NbNiSi (F$\bar{4}$3m, no. 216) by PBEsol (remark: doubtful) => near-Fermi-level density of states (DOS, window half-width ≈ 0.4 eV) 0.829 states/eV per atom
ZrMoS4 (Pmma), neutral Zr vacancy, 24-atom cell, from the pure elements by LDA => ΔE$_f$ 6.88 eV
ScAg2 (I4/mmm), (110) surface, 7.6 Å film by PBE => workfunction 3.98 eV
ThCd3, (0001) film, about 10 Å thick, with Ag for the outermost Cd by PBEsol => mean nearest-neighbor separation 2.933 Å, vertical distance between the top and bottom atoms 7.162 Å, nearest-neighbour separation between a substitutional atom and the host film 2.934 Å
ordered Hf$_{0.75}$Zr$_{0.25}$PI (P3m1, no. 156) by PBE+D3(BJ) => static dielectric constant 18.6
GaGe$_2$SbTe$_5$ (P3m1, no. 156) by LDA => near-Fermi-level density of states (DOS, window half-width ≈ 0.4 eV) 0.382 states/eV per atom
norsethite BaMgC$_2$O$_6$ (R$\bar{3}$m, no. 166), (11$\bar{2}$0) face, thickness t = 10.2 Å by r²SCAN (remark: doubtful: it includes the strain energy of another functional's geometry) => E$_{surf}$ 0.90 J m-2
ordered Mg$_{0.25}$Zn$_{0.75}$O (Cm, no. 8), Mn at the Zn position (site 2 of 3), 1 in every 12 substituted by PBE => M$_{tot}$ per cell 4.969 μB, highest spin magnetic moment among all atomic sites 3.844 μB
TiSnSi$_8$C$_{10}$ (Pm, no. 6) by MACE-MPA-0+D3(BJ) (machine-learned potential) => G$_{Hill}$ 122.9 GPa, Young's modulus E in the Hill approximation 306.4 GPa, frequency of the highest optical mode at Γ in the computed cell 838.7 cm⁻¹, enthalpy of mixing ΔH$_{mix}$ from the R3m end members SnSi$_4$C$_5$ and TiSi$_4$C$_5$ -14.90 meV/atom
TiCrCl$_6$, 2D form by HSE06 => highest spin magnetic moment among all atomic sites 3.021 μB
PdNi (R$\bar{3}$m, no. 166), (11$\bar{2}$0) face, thickness t = 9.4 Å by PBEsol (remark: doubtful: it includes the strain energy of another functional's geometry) => E$_{surf}$ 2.24 J m-2
1T-VTe2 (P-3m1) by PET-OMat-S (machine-learned potential) (remark: doubtful: it includes the strain energy of another functional's geometry) => E$_{form}$ -0.29 eV per atom
hcp cesium, (0001) face, thickness t = 17.6 Å by PBE => near-Fermi-level density of states (DOS, window half-width ≈ 0.2 eV) 1.260 states/eV per atom
ZrTa$_7$C$_8$ (P2/m, no. 10) by TPSS => near-Fermi-level density of states (DOS, window half-width ≈ 0.4 eV) 0.313 states/eV per atom
rammelsbergite (NiAs2) (Pnnm) by PBEsol => near-Fermi-level density of states (DOS, window half-width ≈ 0.2 eV) 0.411 states/eV per atom
MoGeSi (Cmmm), (010) surface, 8.1 Å film by PBE => workfunction 4.36 eV